Simulation summary

* bond-breaking step that turns adsorbed CHOH into adsorbed HCO plus hydrogen adatom on Ni/Si-terminated NiSi(111): RPBE//rev-vdW-DF2 E$_{TS}$ − E$_{IS}$, with the adsorbed reactant as initial state 0.48 eV
* bare W(110), dichlorobis(cyclopentadienyl)hafnium adsorbed on a full inhibitor layer of (dimethylamino)trimethylsilane (bound by SiMe3(NMe2) → SiC5H14N* + ½ H2; 2.0 per nm²), 1.48 nm² cell: transition-state theory on optB88-vdW//r2SCAN+rVV10 (remark: not checked against measurements; with estimated vibrations) common logarithm of k$_{des}$ in s⁻¹ for the molecularly adsorbed species leaving intact at 150 °C 9.9, common logarithm of k$_{des}$ in s⁻¹ for the molecularly adsorbed species leaving intact at 250 °C 11.4, common logarithm of k$_{des}$ in s⁻¹ for the molecularly adsorbed species leaving intact at 350 °C 12.4